* La5Mg4Ag [P4/mmm]: DFT (r2SCAN) free-carrier plasma frequency 3.19 eV, RMS Fermi velocity 3.89 ×10⁵ m/s, bulk resistivity × electron mean free path 21.5 ×10⁻¹⁶ Ω m², plasma frequency along the direction where it is lowest 3.16 eV, maximum plasma frequency 3.24 eV, ρ × λ (best axis) 20.2 ×10⁻¹⁶ Ω m²
* Al1 B2 Ca2 Rh5 [No. 127]: DFT (r2SCAN) free-carrier plasma frequency 3.69 eV, RMS Fermi velocity 4.83 ×10⁵ m/s, bulk resistivity × electron mean free path 19.1 ×10⁻¹⁶ Ω m², plasma frequency along the direction where it is lowest 3.42 eV, maximum plasma frequency 4.17 eV, ρ × λ (best axis) 14.7 ×10⁻¹⁶ Ω m²
* In1 Se2 Sn1 [No. 107]: r2SCAN+rVV10 free-carrier plasma frequency 3.86 eV, RMS Fermi velocity 7.27 ×10⁵ m/s, bulk resistivity × electron mean free path 24.8 ×10⁻¹⁶ Ω m², plasma frequency along the direction where it is lowest 2.97 eV, maximum plasma frequency 4.24 eV, ρ × λ (best axis) 20.8 ×10⁻¹⁶ Ω m²
* As1 Bi6 O12 [No. 148]: DFT (r2SCAN) free-carrier plasma frequency 1.50 eV, RMS Fermi velocity 1.59 ×10⁵ m/s, bulk resistivity × electron mean free path 37.2 ×10⁻¹⁶ Ω m², plasma frequency along the direction where it is lowest 1.48 eV, maximum plasma frequency 1.55 eV, ρ × λ (best axis) 31.1 ×10⁻¹⁶ Ω m²
* Sn2 Ta1 [No. 140]: DFT (r2SCAN) free-carrier plasma frequency 5.18 eV, RMS Fermi velocity 6.11 ×10⁵ m/s, bulk resistivity × electron mean free path 12.3 ×10⁻¹⁶ Ω m², plasma frequency along the direction where it is lowest 4.96 eV, maximum plasma frequency 5.58 eV, ρ × λ (best axis) 11.3 ×10⁻¹⁶ Ω m²
* pyrite-type osmium(IV) oxide: DFT (r2SCAN) free-carrier plasma frequency 3.20 eV, RMS Fermi velocity 2.85 ×10⁵ m/s, bulk resistivity × electron mean free path 14.8 ×10⁻¹⁶ Ω m²
* Ir9 Pt1 W2 [No. 123]: DFT (r2SCAN) free-carrier plasma frequency 5.28 eV, RMS Fermi velocity 5.31 ×10⁵ m/s, bulk resistivity × electron mean free path 9.96 ×10⁻¹⁶ Ω m², plasma frequency along the direction where it is lowest 3.63 eV, maximum plasma frequency 5.93 eV, ρ × λ (best axis) 8.00 ×10⁻¹⁶ Ω m²
* Au1 Ru5 Y6 [No. 71]: DFT (r2SCAN) free-carrier plasma frequency 5.07 eV, RMS Fermi velocity 6.21 ×10⁵ m/s, bulk resistivity × electron mean free path 12.5 ×10⁻¹⁶ Ω m², plasma frequency along the direction where it is lowest 5.06 eV, maximum plasma frequency 5.07 eV, ρ × λ (best axis) 12.4 ×10⁻¹⁶ Ω m²
* In4 Mg1 Pd1 [No. 140]: DFT (r2SCAN) free-carrier plasma frequency 5.32 eV, RMS Fermi velocity 8.23 ×10⁵ m/s, bulk resistivity × electron mean free path 15.6 ×10⁻¹⁶ Ω m², plasma frequency along the direction where it is lowest 4.46 eV, maximum plasma frequency 6.72 eV, ρ × λ (best axis) 10.8 ×10⁻¹⁶ Ω m²
* Co1 Ir1 La6 Pt2 [No. 146]: DFT (r2SCAN) free-carrier plasma frequency 1.88 eV, RMS Fermi velocity 2.47 ×10⁵ m/s, bulk resistivity × electron mean free path 37.3 ×10⁻¹⁶ Ω m², plasma frequency along the direction where it is lowest 1.83 eV, maximum plasma frequency 1.98 eV, ρ × λ (best axis) 35.4 ×10⁻¹⁶ Ω m²
* Ag1 Ga5 Y1 [No. 123]: DFT (r2SCAN) free-carrier plasma frequency 6.35 eV, RMS Fermi velocity 9.17 ×10⁵ m/s, bulk resistivity × electron mean free path 12.0 ×10⁻¹⁶ Ω m², plasma frequency along the direction where it is lowest 5.16 eV, maximum plasma frequency 6.87 eV, ρ × λ (best axis) 10.5 ×10⁻¹⁶ Ω m²
* Al2 Hf4 In5 [No. 10]: DFT (r2SCAN) free-carrier plasma frequency 2.89 eV, RMS Fermi velocity 3.64 ×10⁵ m/s, bulk resistivity × electron mean free path 24.8 ×10⁻¹⁶ Ω m², plasma frequency along the direction where it is lowest 1.80 eV, maximum plasma frequency 3.84 eV, ρ × λ (best axis) 16.7 ×10⁻¹⁶ Ω m²
* Au1 Ba1 Sr2 [No. 166]: DFT (r2SCAN) free-carrier plasma frequency 1.13 eV, RMS Fermi velocity 2.60 ×10⁵ m/s, bulk resistivity × electron mean free path 112 ×10⁻¹⁶ Ω m², plasma frequency along the direction where it is lowest 0.40 eV, maximum plasma frequency 1.36 eV, ρ × λ (best axis) 79.8 ×10⁻¹⁶ Ω m²
* Au2 Ca3 Sb1 [No. 164]: DFT (r2SCAN) free-carrier plasma frequency 2.64 eV, RMS Fermi velocity 5.15 ×10⁵ m/s, bulk resistivity × electron mean free path 40.2 ×10⁻¹⁶ Ω m², plasma frequency along the direction where it is lowest 1.96 eV, maximum plasma frequency 2.92 eV, ρ × λ (best axis) 33.3 ×10⁻¹⁶ Ω m²
* Ag3 Fe1 O4 [No. 121]: r2SCAN+U free-carrier plasma frequency 1.92 eV, RMS Fermi velocity 2.01 ×10⁵ m/s, bulk resistivity × electron mean free path 30.0 ×10⁻¹⁶ Ω m², plasma frequency along the direction where it is lowest 1.83 eV, maximum plasma frequency 2.10 eV, ρ × λ (best axis) 25.9 ×10⁻¹⁶ Ω m²
* Mn1 W3 [No. 223]: DFT (r2SCAN) free-carrier plasma frequency 2.22 eV, RMS Fermi velocity 2.12 ×10⁵ m/s, bulk resistivity × electron mean free path 24.7 ×10⁻¹⁶ Ω m²